| Compound | Symmetry | System | Method | Remark | log10 of the chlorine solubility (atoms per host atom) at 100 °C | log10 of the chlorine solubility (atoms per host atom) at 400 °C | log10 of the chlorine solubility (atoms per host atom) at 800 °C |
|---|---|---|---|---|---|---|---|
| ZrB2 | P6/mmm | interstitial Cl, under 1 bar each of HCl and H2, if no compound forms | RPBE on rescaled r2SCAN geometries | not checked against measurements | -168.0 | -95.6 | -61.9 |
| Ni2Al3 | P-3m1 | interstitial Cl, under 1 bar each of HCl and H2, if no compound forms | r2SCAN+rVV10 on rescaled r2SCAN geometries | not checked against measurements; the lowest interstitial has a host atom off its site, which may take a high barrier to reach; in the undisturbed crystal it would dissolve less, bind to vacancies much more strongly and perhaps move faster | -41.9 | -25.1 | -17.3 |